compound	symmetry	case	theory	remark	result
MnGa2Al6	P-62c, No. 190	-	LDA	doubtful: it includes the strain energy of another functional's geometry	heat of formation -0.04 eV atom⁻¹
AgGaS2	R-3m, No. 166	+0.75% shear, axes [11-20] and [1-100]	r2SCAN	-	strain energy per atom 0.124 meV atom⁻¹; shear stress component 0.259 GPa
RuPt2CoGe2	P-6m2, No. 187	-	r2SCAN	without LO-TO splitting	highest-frequency Γ mode without LO–TO splitting 281 cm^-1
CrFBr2	Immm, No. 71	-	LDA	-	magnetic moment 0.75 μ_B/atom
C6H28N6S6Ge2	P-1	-	LDA	doubtful: the cell isn't fully relaxed	conduction-band effective mass 1.97 m_0
La2LuAg	I4/mmm, No. 139	-	HSE06	-	near-Fermi-level density of states (DOS, window half-width ≈ 0.2 eV) 0.754 states/eV per atom
Zr2YSe4	P2/m	-	MACE-MPA-0 (machine-learned potential)	-	shear modulus (VRH average) 34.66 GPa; VRH Young's modulus 88.27 GPa; isotropic Poisson ratio (VRH) 0.273; polycrystalline longitudinal sound velocity 4.458 km s⁻¹; shear sound speed (polycrystalline) 2.490 km s⁻¹; Debye temperature from elastic wave velocities 282.6 K
Au2In2Bi	P-3m1, No. 164	-	rMS-RPBEl	doubtful: the k-mesh, or the interpolation on it, may be too coarse	near-Fermi-level density of states (DOS, window half-width ≈ 0.2 eV) 0.400 states/eV per atom
AuPd4In	Cmmm, No. 65	-	PBEsol	-	bulk modulus 178 GPa
Ca2CoAlO6	C2/m, No. 12	-	OFR2	-	near-Fermi-level density of states (DOS, window half-width ≈ 0.2 eV) 0.468 states/eV per atom; DOS spin polarization near EF -99.02 %; maximum site-projected spin moment 1.003 Bohr magnetons
Lu2MoO6	I-42m, No. 121	-	mTASK	-	conduction-band effective mass 3.69 m_0
AgGaCl4	P-1, No. 2	-	SevenNet-0+D3(BJ) (machine-learned potential)	without LO-TO splitting	highest-frequency Γ mode without LO–TO splitting 350 cm^-1
Sn2BiSbSe2S3	Cm, No. 8	-	SG4	-	heat of formation -0.33 eV atom⁻¹
Ti5Sn	Cmmm	-	SOGGA11	doubtful: the average over energy may be far from the value at the Fermi level itself, and can even change the other way	near-Fermi-level density of states (DOS, window half-width ≈ 0.2 eV) 1.286 states/eV per atom
YIrH6	R-3m, No. 166	-	PBEsol	-	conduction-band effective mass 0.53 m_0
PdGe2	Cmce	on the lattice of CoGe2	vdW-DF2	-	near-Fermi-level density of states (DOS, window half-width ≈ 0.4 eV) 0.300 states/eV per atom